[rVV10] AgNCO (Cmcm), +1% biaxial strain in the (100) plane: strain energy = 0.204 meV per atom, mean in-plane stress (negative in compression) = 0.223 GPa
[SevenNet-0 (machine-learned potential)] NbCoCu₄ (#216): bulk modulus K = 144 GPa
[r2SCAN+rVV10] Sc₆Au₄AlIn (#139): ΔE_f = -0.75 eV/atom
[DFT-r2SCAN] RbCdIrI2Br2Cl2 (P1): V/N = 34.9 A^3/atom
[DFT-PBEsol] Sr6N2BiSb (Fm-3m): polycrystalline shear modulus in the Voigt-Reuss-Hill approximation = 40.61 GPa, Hill Young's modulus E_H = 95.48 GPa, highest phonon frequency at q = 0 for the cell used in the calculation = 385.3 cm⁻¹, E_mix (ref. Sr₃NBi and Sr₃NSb, both Pm3̄m) = 0.597 meV per atom, isotropic Poisson ratio (VRH) = 0.176, aggregate compressional wave velocity V_P = 4.395 km s⁻¹
[TASK] AuGaS2 (I-42d): calculated E_g = 0.95 eV
[DFT-PBEsol] Au2AgIn2Sn (P-4m2): ΔE_f = -0.15 eV/atom
[PET-MAD-S 1.6 (machine-learned potential)] Cd₃ZnSe₃Te (#156): bulk modulus K = 47 GPa
[DFT-HSE06] Hf₄AuSiC₂ (#187), on the lattice of Ta4AuSiC2: calculated E_g = 0.00 eV
[DFT-HSE06] AlTaO₄ (#88): calculated E_g = 5.29 eV
[DFT-r2SCAN] ZrSn2O6 (P-31m) (remark: without LO-TO splitting): highest Γ-point phonon frequency = 715 cm⁻¹
[DFT-HSE06] TiNb₅Sb₂ (#115): calculated E_g = 0.00 eV
[DFT-HSE06] IrCo2Al3 (P4/mmm): calculated E_g = 0.00 eV
[DFT-PBEsol] BaPtAs₂ (#10): V/N = 24.5 A^3/atom
[EAM (force field)] Pd₃Ag (#25): V/N = 15.3 A^3/atom
[PET-OMat-S+D3(BJ) (machine-learned potential)] C₂H₃AgClN (#11): V/N = 13.4 A^3/atom
[HSE06+D3(BJ)] YSeF (P-6m2): calculated E_g = 2.26 eV
[DFT-HSE06] NbWCN (#109): electronic density of states near the Fermi level (within about 0.2 eV) = 0.373 states/eV per atom
[DFT-r2SCAN] CaBi₂ZrO₆ (#146): ΔE_f = -2.39 eV/atom
[DFT-HSE06] NaAcSbH (#187): average electron effective mass = 0.25 mₑ
[MS1] In₃Al₂P₄Sb (#44): calculated E_g = 0.83 eV
[DFT-PBEsol] Ba₂Zn₂GeSn (#187): V/N = 28.6 A^3/atom
[DFT-r2SCAN] CaCu2Si2N (I4/mmm) (remark: without LO-TO splitting): highest Γ-point phonon frequency = 995 cm⁻¹
[DFT-HSE06] Hf3N4 (R-3m): calculated minimum vertical band gap = 2.585 eV; vs experiment: Hf3N4 (cubic (c-Hf3N4), I-43d): band gap = 1.8 eV